Simulation summary

compound, space group, system, theory, remark, result
α-Al2O3, R-3c, "Ca on Al's site next to Zr on Al's site, charge +2, spin 1, about C1 symmetry, nucleus: Zr with 6 O at 2.00 to 2.10 Å, part of the defect, 5.35 Å from the atom with the most spin", r²SCAN on HSE06 geometries, the isotropic part is numerically unsure by about 3 MHz; the isotropic part lacks core polarization; in a test radical the isotropic part was over 25% off the all-electron value, ⁹¹Zr Fermi contact term A_iso 0.21 MHz
bixbyite In2O3, Ia-3, "point defect Cd_In, charge 0, spin 1/2, on the In site with 6 O at a mean 2.19 Å, about C2 symmetry, nucleus: In with 6 O at 2.17 to 2.19 Å, 2.19 Å from the atom with the most spin, mean of 2 alike", HSE06, -, indium-115 quadrupole coupling constant eQV_zz/h 158 MHz; EFG asymmetry (V_xx − V_yy)/V_zz 0.03; spin density integrated over the atom's Voronoi cell -0.002 electrons; s-orbital spin population in the atom's PAW sphere -0.003 electrons; integrated p spin density inside the atomic PAW sphere -0.002 electrons; d-projected spin magnetization within the atom's PAW sphere 0.003 electrons
AlN, F-43m, "in shear on (111) along [1-10], other stresses relaxed", RPBE, not checked against measurements, engineering shear strain at peak shear stress 31.5 %
near-interfacial H_i defect in an a-ZrO2/a-Al2O3 stack, -, "amorphous Al2O3 layer, 1.4 Å away from interface 2, bonded to 1 oxygen when the charge is +1 and to 1 zirconium when it is -1, Fermi level at the top of the valence band of amorphous ZrO2, with respect to H2 molecules", r2SCAN, one site in one model; includes a wider rearrangement of the stack; its depth differs with its charge; not checked against measurements, formation energy of the defect with charge q = +1 -2.63 eV
a single Re adatom on bare RuAl(110), -, -, rev-vdW-DF2, -, "nearest Ru neighbor distance at the minimum-energy binding site 2.28 Å; z_ad − z_top(clean) at the lowest-energy site 1.60 Å; Bader charge in the most favourable adsorption site -0.57 e; adatom local spin magnetic moment, magnitude, by Hirshfeld analysis at the energetically most favourable site 0.00 Bohr magnetons"
the aqueous cleavage of the Ga-N bond of Ga(NH2)2(NH3)-NHGa(NH2)2(NH3) (a cluster model of GaN) by HF, -, "3 further explicit waters, etchant at 1 mol/L, an alternative to the lowest path found, a path on which the metal first binds the new group", ωB97M-V/C-PCM//B3LYP-D4, "this method missed its lab check; the metal has fewer neighbors than in many solids, so may react far more easily than its film; the metal may hold too few waters; ωB97M-V's barriers on metals are below measured ones; forms with a further bridge, which can be much lower, were left out", ΔG‡ at 25 °C (maximum rise in G from the reactants or any prior minimum) 70.0 kJ/mol
"initially bare monoclinic HfO2(-111), after adding 10.7 HCl per nm²", -, "one impact of a neutral 25 eV Ar atom, incidence along the surface normal, impact parameter 1.65 Å with respect to Cl at 1.4 Å depth and 0.67 Å with respect to H at 4.0 Å depth, surface temperature 0 K, depth counted downward from the top host atom", r²SCAN molecular dynamics, "the total energy wasn't well conserved; one trajectory, not a mean", potential energy change ΔV at 1.2 fs along the trajectory -0.01 eV; potential energy change ΔV at 7.1 fs along the trajectory 0.03 eV; potential energy change ΔV at 13 fs along the trajectory 0.19 eV; potential energy change ΔV at 18.9 fs along the trajectory 0.49 eV; potential energy change ΔV at 24.9 fs along the trajectory 0.65 eV; potential energy change ΔV at 30.9 fs along the trajectory 0.47 eV
"hydrogen-passivated (2×1) reconstruction of the germanium (001) surface, outside the reaction site", -, "reaction SiH2Cl2(g) → SiH2Cl* + Cl* (dissociative adsorption; SiH2Cl goes to the Ge atom and Cl to the Ga atom) at the two atoms of one dimer (bare Ge and bare Ga), surface cell area 2.56 nm²", transition-state theory on rev-vdW-DF2//r²SCAN+rVV10, r2SCAN+rVV10 missed its lab check on barriers, "log10 of the rate in s⁻¹ per unoccupied site for gas-phase reactant at 1 Torr crossing the barrier at 300 °C 0.1; log10 of the rate in s⁻¹ per unoccupied site for gas-phase reactant at 1 Torr crossing the barrier at 400 °C 0.3; log10 of the rate in s⁻¹ per unoccupied site for gas-phase reactant at 1 Torr crossing the barrier at 500 °C 0.5; lg(k/s⁻¹), adsorbed state → TS, at 300 °C 8.0; lg(k/s⁻¹), adsorbed state → TS, at 400 °C 8.6; lg(k/s⁻¹), adsorbed state → TS, at 500 °C 9.1"